Calculated properties

- NaLiBe2P2 (space group P-3m1): LDA theoretical smallest direct gap 1.939 eV